Calculated properties

Compound	Space group	System	Theory	Result
TaSnS4	P2/m	ultrathin sheet, 1-layer	r²SCAN+D3(BJ)	mean distance to the nearest neighbour 2.488 Å; height between the outermost atoms 2.860 Å; lattice constant a 3.525 Å; lattice constant b 6.461 Å
chalcopyrite CuInS2(110) slab	-	film thickness 5.8 Å	r²SCAN	mean distance to the nearest neighbour 2.286 Å; distance between the film's outermost nuclei 4.253 Å; shortest distance between two atoms 2.207 Å
CoNiCu	P3m1	(11-20) surface, 6.2 Å film	PBEsol	mean distance to the nearest neighbour 2.367 Å; distance between the film's outermost nuclei 4.925 Å; shortest distance between two atoms 2.294 Å
WP	-	(11-20)-oriented slab, roughly 10 Å in thickness, outermost P sites occupied by N	PBEsol	mean distance to the nearest neighbour 2.271 Å; height between the outermost atoms 7.321 Å; distance from a replaced site to the nearest atom of the rest of the film 2.053 Å